DFT results

[DFT-r2SCAN] Sc4Rh2Pd (R-3m), (01-12) surface, terminated by half a plane of Pd, with 2 Sc beneath: specific surface energy = 1.41 J m-2
[DFT-r2SCAN] PuOsB4 (Cmmm), (010) surface, Pu-terminated, with 2 B beneath: specific surface energy = 2.60 J m-2
[r2SCAN+rVV10] Sn2SiS4 (P21/c), (010) surface, ending in S over S and S: specific surface energy = 0.23 J m-2
[DFT-r2SCAN] Nb12O29 (C2/m), (001) surface, terminated by 2 O, with O, 2 O and 3 Nb beneath: specific surface energy = 0.58 J m-2
[DFT-r2SCAN] Tl3B3S10 (P-1), (011) surface, Tl-terminated, with Tl and TlS2 beneath: specific surface energy = 0.09 J m-2
[DFT-r2SCAN] AgP2 (P21/c), (10-1) surface, ending in Ag over P: specific surface energy = 0.83 J m-2
[DFT-r2SCAN] Eu2BiS4 (Pnma), (001) surface, S-terminated, with S and Eu beneath: specific surface energy = 0.54 J m-2
[r2SCAN+rVV10] Ba2SiTe4 (P2_1/m), (001) surface, Ba-terminated, with Te beneath: specific surface energy = 0.40 J m-2